Computed values

We ran LDA on Sr$_2$LaTaO$_6$ (space group R-3, rhombohedral) (remark: doubtful: it includes the strain energy of another functional's geometry) and found that its ΔE$_f$ is -3.47 eV per atom.

We ran LDA on Zn$_4$Cu$_4$As$_3$P (space group I4mm, tetragonal) (remark: doubtful: it includes the strain energy of another functional's geometry) and found that its ΔE$_f$ is -0.03 eV per atom.

When GaHBr (space group C2/m, monoclinic) is calculated with PET-OMat-S (machine-learned potential), the ΔE$_f$ is -0.44 eV per atom.

When AgCuIn$_2$Se$_4$ (space group I-42m, tetragonal) is calculated with TPSS (remark: doubtful: it includes the strain energy of another functional's geometry), the ΔE$_f$ is -0.37 eV per atom.

When Hf$_3$TiC$_2$N$_2$ (space group P4mm, tetragonal) is calculated with BEEF-vdW, the ΔE$_f$ is -1.34 eV per atom.

We ran r2SCAN-L on Ce$_2$Ru$_2$Zn (space group Immm, orthorhombic) and found that its ΔE$_f$ is -0.39 eV per atom.

We ran SG4 on Sr$_2$N$_2$Cl (space group C2/c, monoclinic) (remark: doubtful: it includes the strain energy of another functional's geometry) and found that its ΔE$_f$ is -1.17 eV per atom.

When Mg$_2$Mo$_3$O$_8$ (space group P6$_3$mc, hexagonal) is calculated with HSE06 (remark: doubtful: the cells may differ in a second way, such as a distortion that only some of them made, so their differences needn't come from the stated change), the ΔE$_f$ is -2.20 eV per atom.